{"compound": "Sr2ZrPbO6", "space_group": "Amm2", "method": "MACE-MPA-0+D3(BJ) (machine-learned potential)", "heat of formation [eV atom⁻¹]": -2.7}
{"compound": "Zr3Ga2", "space_group": "P4/mbm", "method": "LDA", "remark": "doubtful: it includes the strain energy of another functional's geometry", "heat of formation [eV atom⁻¹]": -0.6}
{"compound": "SrCaScGeO6", "space_group": "F-43m", "method": "PBE", "remark": "doubtful: it includes the strain energy of another functional's geometry", "heat of formation [eV atom⁻¹]": -2.5}
{"compound": "ReSSe", "space_group": "P-6m2", "method": "PBE+D3(BJ)", "heat of formation [eV atom⁻¹]": -0.2}
{"compound": "PdMoTe4", "space_group": "P2/m", "method": "LDA", "remark": "doubtful: it includes the strain energy of another functional's geometry", "heat of formation [eV atom⁻¹]": -0.1}
{"compound": "K2NiF4-type Ba2PbO4", "method": "MACE-MPA-0 (machine-learned potential)", "heat of formation [eV atom⁻¹]": -2.1}
{"compound": "Mn2Ge2Se2TeS", "space_group": "Pm", "method": "r2SCAN", "remark": "not the ground state; doubtful: it includes the strain energy of another functional's geometry", "heat of formation [eV atom⁻¹]": -0.4}
{"compound": "ZrTiN2", "space_group": "P4/mmm", "method": "MACE-MPA-0 (machine-learned potential)", "heat of formation [eV atom⁻¹]": -1.7}
{"compound": "Al4PAs2Sb", "space_group": "I-42m", "method": "PBE", "heat of formation [eV atom⁻¹]": -0.4}
{"compound": "CdZnH2F2", "space_group": "Cmmm", "method": "PBE+D3(BJ)", "heat of formation [eV atom⁻¹]": -0.9}
{"compound": "cubic double perovskite Ba2ZnReO6", "method": "MS2", "remark": "doubtful: it includes the strain energy of another functional's geometry", "heat of formation [eV atom⁻¹]": -2.3}
{"compound": "V2CO", "space_group": "P-6m2", "method": "BLYP", "remark": "doubtful: it includes the strain energy of another functional's geometry", "heat of formation [eV atom⁻¹]": -1.2}
{"compound": "half-Heusler TiPtGe", "space_group": "F-43m", "method": "PBEsol", "heat of formation [eV atom⁻¹]": -0.9}
{"compound": "PbZnSeTe", "space_group": "R3m", "method": "PBE", "remark": "doubtful: it includes the strain energy of another functional's geometry", "heat of formation [eV atom⁻¹]": -0.3}
{"compound": "Ti3MoAl8", "space_group": "Imm2", "method": "PBE", "remark": "doubtful: it includes the strain energy of another functional's geometry", "heat of formation [eV atom⁻¹]": -0.4}
{"compound": "Zr3HfO8", "space_group": "Amm2", "method": "SCAN", "remark": "doubtful: it includes the strain energy of another functional's geometry", "heat of formation [eV atom⁻¹]": -3.8}
{"compound": "WS2", "space_group": "Pa-3", "method": "rev-vdW-DF2", "heat of formation [eV atom⁻¹]": -0.3, "experiment": "WS2 (C7, P63/mmc): formation enthalpy = -259.4 kJ/mol (298.15 K)"}
{"compound": "Zn3MoN4", "space_group": "P2_1", "method": "LDA", "remark": "doubtful: it includes the strain energy of another functional's geometry", "heat of formation [eV atom⁻¹]": -0.3}
{"compound": "CdSiMoO6", "space_group": "P312", "method": "PBE", "heat of formation [eV atom⁻¹]": -1.9}
{"compound": "corundum-type In2O3", "space_group": "R-3c", "method": "SevenNet-l3i5 (machine-learned potential)", "heat of formation [eV atom⁻¹]": -1.6, "experiment": "formation enthalpy = -925.92 kJ/mol, or -1.9193 eV/atom (α, 298 K)"}
{"compound": "NbAs2", "space_group": "C2/m", "method": "PBE", "heat of formation [eV atom⁻¹]": -0.5}
{"compound": "Sn6C5Ge", "space_group": "P3m1", "method": "rev-vdW-DF2", "heat of formation [eV atom⁻¹]": 0.8}
{"compound": "MgSnO2", "space_group": "P4mm", "method": "LAK", "remark": "doubtful: it includes the strain energy of another functional's geometry", "heat of formation [eV atom⁻¹]": -2.0}
{"compound": "Nb4RuAlC2", "space_group": "P-3m1", "method": "LDA", "heat of formation [eV atom⁻¹]": -0.5}
{"compound": "Mg3InGaO6", "space_group": "R3m", "method": "MACE-MPA-0 (machine-learned potential)", "heat of formation [eV atom⁻¹]": -2.4}
{"compound": "Ti7Nb2", "space_group": "P-6m2", "method": "PET-OMat-S (machine-learned potential)", "heat of formation [eV atom⁻¹]": 0.0}
{"compound": "β-ZnP2", "space_group": "P2_1/c", "method": "r2SCAN", "heat of formation [eV atom⁻¹]": -0.3, "experiment": "ZnP2 (phase not stated): formation enthalpy = -24.3 kcal/mol (298 K)"}
{"compound": "PtNiCo2", "space_group": "P4mm", "method": "r2SCAN", "remark": "doubtful: it includes the strain energy of another functional's geometry", "heat of formation [eV atom⁻¹]": 0.0}
{"compound": "SnGeSeTe", "space_group": "P4mm", "method": "PBEsol", "heat of formation [eV atom⁻¹]": -0.2}
{"compound": "InS", "space_group": "I4/mcm", "method": "WC", "heat of formation [eV atom⁻¹]": -0.6, "experiment": "InS (Pnnm): formation enthalpy = -138.1 kJ/mol (298.15 K)"}
{"compound": "pre-perovskite PbTiO3", "space_group": "I4/m", "method": "PBE", "remark": "doubtful: it includes the strain energy of another functional's geometry", "heat of formation [eV atom⁻¹]": -2.3, "experiment": "PbTiO3 (distorted CaTiO3 type, P4mm): formation enthalpy = -286.5 kcal/mol (298 K)"}
{"compound": "InGa3Sb3As", "space_group": "Cm", "method": "PET-OMat-S (machine-learned potential)", "heat of formation [eV atom⁻¹]": -0.2}